Simulation summary

formula  symmetry  system  functional  remark  result
Pt2CaSr7O12  R32  at 600 K  DFT-r2SCAN  -  lattice thermal conductivity 2.2 W/(m K); isotopically pure lattice thermal conductivity 2.2 W/(m K); lattice thermal conductivity in 100 nm grains 1.9 W/(m K); lattice thermal diffusivity 0.81 mm²/s; isochoric heat capacity 2.70 MJ/(m³ K); heat capacity weighted anharmonic linewidth percent of frequency 3.9
Ni2Y2O7  Fd-3m  at 300 K  r2SCAN+U  -  lattice thermal conductivity 11 W/(m K); isotopically pure lattice thermal conductivity 11 W/(m K); lattice thermal conductivity in 100 nm grains 5.9 W/(m K); lattice thermal diffusivity 3.8 mm²/s; isochoric heat capacity 2.85 MJ/(m³ K); heat capacity weighted anharmonic linewidth percent of frequency 1.5
AlIrBr6  C2  at 300 K  r2SCAN+rVV10  -  lattice thermal conductivity 4.6 W/(m K); isotopically pure lattice thermal conductivity 4.6 W/(m K); lattice thermal conductivity in 100 nm grains 2.9 W/(m K); lattice thermal diffusivity 3.1 mm²/s; isochoric heat capacity 1.48 MJ/(m³ K); heat capacity weighted anharmonic linewidth percent of frequency 0.96
ScAu3O6  P-1  at 300 K  DFT-r2SCAN  -  lattice thermal conductivity 10 W/(m K); isotopically pure lattice thermal conductivity 10 W/(m K); lattice thermal conductivity in 100 nm grains 6.8 W/(m K); lattice thermal diffusivity 4.4 mm²/s; isochoric heat capacity 2.33 MJ/(m³ K); heat capacity weighted anharmonic linewidth percent of frequency 1.5
Ni2FeAsO6  R3  at 600 K  r2SCAN+U  -  lattice thermal conductivity (a) 6.7 W/(m K); lattice thermal conductivity (b) 6.7 W/(m K); lattice thermal conductivity (c) 6.5 W/(m K)
α-AlAsO4  -  at 300 K  DFT-r2SCAN  -  lattice thermal conductivity 4.5 W/(m K); isotopically pure lattice thermal conductivity 4.5 W/(m K); lattice thermal conductivity in 100 nm grains 3.2 W/(m K); lattice thermal diffusivity 2.2 mm²/s; isochoric heat capacity 2.01 MJ/(m³ K); heat capacity weighted anharmonic linewidth percent of frequency 1.9
ZnLaAsO  R-3m  at 300 K  DFT-r2SCAN  -  lattice thermal conductivity (a) 8.2 W/(m K); lattice thermal conductivity (b) 8.2 W/(m K); lattice thermal conductivity (c) 4.3 W/(m K)
Al5P3Se3  Pmm2  at 600 K  DFT-r2SCAN  -  lattice thermal conductivity (a) 11 W/(m K); lattice thermal conductivity (b) 4.5 W/(m K); lattice thermal conductivity (c) 5.5 W/(m K)
FeErO3 orthoferrite  -  at 300 K  r2SCAN+U  -  lattice thermal conductivity 5.2 W/(m K); isotopically pure lattice thermal conductivity 5.2 W/(m K); lattice thermal conductivity in 100 nm grains 3.5 W/(m K); lattice thermal diffusivity 1.8 mm²/s; isochoric heat capacity 2.97 MJ/(m³ K); heat capacity weighted anharmonic linewidth percent of frequency 2.5
TaIrMgO6  P4_2nm  at 300 K  DFT-r2SCAN  -  lattice thermal conductivity (a) 9.6 W/(m K); lattice thermal conductivity (b) 9.6 W/(m K); lattice thermal conductivity (c) 9.5 W/(m K)
delta′-Ti2N  I41/amd  at 600 K  DFT-r2SCAN  metallic, and in good metals electrons carry most of the heat; by r2SCAN, their part is 19 W/(m K) at 300 K; the lattice part leaves out scattering by electrons, so may be too high  lattice thermal conductivity (a) 24 W/(m K); lattice thermal conductivity (b) 24 W/(m K); lattice thermal conductivity (c) 22 W/(m K)
Sc2S3-type Lu2Se3  -  at 300 K  r2SCAN+rVV10  -  lattice thermal conductivity (a) 3.1 W/(m K); lattice thermal conductivity (b) 3.0 W/(m K); lattice thermal conductivity (c) 3.0 W/(m K)